First-principles data

Formula; System; Functional; Remark; Result
hydroxylated (001) surface of monoclinic HfO2 with 7.6 bridging OH groups per nm²; "Cl atom (in Cl2HHfO; bonded to Hf; one of 2 alike) of the adsorbed product of the step O-HfCl3* + H2O → O-HfCl2(OH)* + HCl (earlier: HfCl4 binds at O-H and loses Cl as HCl), 0.95 nm⁻² coverage"; r²SCAN+rVV10; the product may have lower forms; "bond distance R(Cl–Hf) 2.43 angstrom; height along the surface normal, measured from the adsorbate-free slab's topmost heavy atom 2.1 angstrom"
TiO2(001) (anatase, hydroxylated, terminal OH at 4.7 nm⁻²); "Cl atom (bonded to Hf, and to Ti of the surface; one of 3 alike) of intact adsorbed HfCl4, 0.78 nm⁻² coverage"; r²SCAN+rVV10; the real surface's full reconstruction is left out; "bond distance R(Cl–Hf) 2.52 angstrom; Cl–Ti bond length to the surface 2.65 angstrom; height along the surface normal, measured from the adsorbate-free slab's topmost heavy atom 0.9 angstrom"